Simulation summary

Within r2SCAN, Ti₅C₄H in P3m1, no. 156 is found to have an electron–phonon coupling constant times mean square phonon energy (r2SCAN, including any spin–orbit correction) of 1028 meV² and an ω_log of 45.2 meV.

Within r2SCAN, Ni₃CoSi₈ in Pm3̄m, no. 221 is found to have an electron–phonon coupling constant times mean square phonon energy (r2SCAN, including any spin–orbit correction) of 177 meV² and a r2SCAN logarithmically averaged phonon energy ħω_log, with the spin-orbit coupling correction if any of 24.9 meV.

ScNi₂B₂C (scandium nickel borocarbide) in Cmcm, no. 63 was studied in r2SCAN, where its electron–phonon coupling constant times mean square phonon energy (r2SCAN, including any spin–orbit correction) equals 516 meV², its r2SCAN logarithmically averaged phonon energy ħω_log, with the spin-orbit coupling correction if any equals 28.1 meV and its pair-breaking current density in the absence of defects equals 0.00 MA/cm².

B8 aluminum phosphide was studied in r2SCAN, where its electron–phonon coupling constant times mean square phonon energy (r2SCAN, including any spin–orbit correction) equals 253 meV² and its r2SCAN logarithmically averaged phonon energy ħω_log, with the spin-orbit coupling correction if any equals 26.0 meV.

Sn₂MgSb₂ in Cmc2₁, no. 36 was studied in Eliashberg theory (on r2SCAN's linear response, with PBEsol's spin-orbit correction), where its electron–phonon coupling constant times mean square phonon energy (r2SCAN, including any spin–orbit correction) equals 46 meV² and its ω_log equals 5.9 meV.

GaMnSi in I4/mmm, no. 139 was studied in r2SCAN, where its electron–phonon coupling constant times mean square phonon energy (r2SCAN, including any spin–orbit correction) equals 221 meV² and its r2SCAN logarithmically averaged phonon energy ħω_log, with the spin-orbit coupling correction if any equals 20.2 meV.

Rh₆Sc₂B in Fm3̄m, no. 225 was studied in r2SCAN, where its electron–phonon coupling constant times mean square phonon energy (r2SCAN, including any spin–orbit correction) equals 155 meV² and its r2SCAN logarithmically averaged phonon energy ħω_log, with the spin-orbit coupling correction if any equals 19.5 meV.

1T-cobalt ditelluride was studied in Eliashberg theory (on r2SCAN's linear response, with PBEsol's spin-orbit correction), where its electron–phonon coupling constant times mean square phonon energy (r2SCAN, including any spin–orbit correction) equals 120 meV² and its r2SCAN logarithmically averaged phonon energy ħω_log, with the spin-orbit coupling correction if any equals 11.1 meV.

Sc₃SiS₂ in Immm, no. 71 was studied in r2SCAN, where its electron–phonon coupling constant times mean square phonon energy (r2SCAN, including any spin–orbit correction) equals 208 meV² and its r2SCAN logarithmically averaged phonon energy ħω_log, with the spin-orbit coupling correction if any equals 26.8 meV.

Within r2SCAN, Be₃Ni in P3m1, no. 156 is found to have an electron–phonon coupling constant times mean square phonon energy (r2SCAN, including any spin–orbit correction) of 571 meV² and an ω_log of 39.3 meV.

Co₂Y₃B₂N₃ in I4/mmm, no. 139 was studied in r2SCAN, where its electron–phonon coupling constant times mean square phonon energy (r2SCAN, including any spin–orbit correction) equals 215 meV² and its ω_log equals 34.1 meV.

Within r2SCAN, NbMgB₄ in Pmma, no. 51 is found to have an electron–phonon coupling constant times mean square phonon energy (r2SCAN, including any spin–orbit correction) of 800 meV² and an ω_log of 40.0 meV.

Within r2SCAN, Pd₃Se₂ in R32, no. 155 is found to have an electron–phonon coupling constant times mean square phonon energy (r2SCAN, including any spin–orbit correction) of 75 meV² and a r2SCAN logarithmically averaged phonon energy ħω_log, with the spin-orbit coupling correction if any of 14.4 meV.

Within r2SCAN, Sc₂O in I4₁/amd, no. 141 is found to have an electron–phonon coupling constant times mean square phonon energy (r2SCAN, including any spin–orbit correction) of 292 meV², a r2SCAN logarithmically averaged phonon energy ħω_log, with the spin-orbit coupling correction if any of 27.0 meV and a B_c(0 K) of 0 mT.

Within r2SCAN, ScYSe₂ in R3m, no. 160 is found to have an electron–phonon coupling constant times mean square phonon energy (r2SCAN, including any spin–orbit correction) of 68 meV² and a r2SCAN logarithmically averaged phonon energy ħω_log, with the spin-orbit coupling correction if any of 17.6 meV.

Within r2SCAN, D88 Zr₅Si₃ is found to have an electron–phonon coupling constant times mean square phonon energy (r2SCAN, including any spin–orbit correction) of 137 meV² and a r2SCAN logarithmically averaged phonon energy ħω_log, with the spin-orbit coupling correction if any of 20.1 meV.